{"formula": "OH-terminated α-cristobalite SiO2(101), 4.9 single SiOH/nm²", "case": "reaction O-VO(OiPr)2* → O-VHO(OiPr)* + Me2C=O (β-hydride elimination; following O-H* + VO(OiPr)3 → O-VO(OiPr)2* + iPrOH; the grafted V is bonded to one O of the surface), 1.63 nm² supercell", "xc": "RPBE//r²SCAN+rVV10", "remark": "not checked against measurements", "ΔE_rxn (separated products) [eV]": 1.77, "energy change of reaction to the separated products at the most favorable site identified [eV]": 1.66, "ΔE_rxn (adsorbed products, before desorption) [eV]": 1.88, "E_des of the gaseous product [eV]": -0.11}
{"formula": "O2* dissociation to 2 O* on Rh(111) pre-covered with 9.9 O atoms/nm²", "case": "supercell area of 1.01 nm²", "xc": "r²SCAN+rVV10//rev-vdW-DF2", "remark": "not checked against measurements; the layer rearranges into a higher form than its reference, and a lower one may exist; the search may have missed a lower arrangement of the layer; the slab's lower magnetic state isn't used", "reaction energy with each species adsorbed separately [eV]": -2.13}
{"formula": "N2H4* → 2 NH2* on PF3-precovered Ir(111) (2.9 PF3/nm²)", "case": "supercell area of 1.03 nm²", "xc": "rev-vdW-DF2", "remark": "not checked against measurements", "reaction energy with each species adsorbed separately [eV]": -1.01}